Compound & Symmetry & System & Theory & Remark & C$_Q$(⁶⁹Ga) [MHz] & net unpaired spin inside the atomic Voronoi polyhedron [electrons] \\
\hline
GaN & - & Sb-for-N substitution (SbN), charge +2, spin 1, about C1 symmetry, nucleus: Ga with 3 N at 1.91 to 1.92 Å and 1 Sb at 2.44 Å, 2.44 Å from the atom with the most spin & r2SCAN on HSE06 geometries & the ground state is unsure & 23.9 & 0.017 \\
InGaZnO$_4$ & #10 & complex of a F interstitial defect and an Al-for-Ga substitution (F$_{\mathrm{i}}$–Al$_{\mathrm{Ga}}$), Ga and Zn ordered in rows, charge 0, spin 1/2, about C1 symmetry, nucleus: Ga with 5 O at 1.87 to 2.14 Å, 3.44 Å from the atom with the most spin & r2SCAN on HSE06 geometries & - & 6.23 & -0.001 \\
monoclinic Ga$_2$O$_3$ & - & C interstitial defect (C$_{\mathrm{i}}$), charge +3, spin 1/2, about Cs symmetry, nucleus: Ga with 4 O at 1.79 to 1.96 Å, 2.68 Å from the atom with the most spin & PBEsol on HSE06 geometries & this charge is never the stable one & 43.4 & 0.021 \\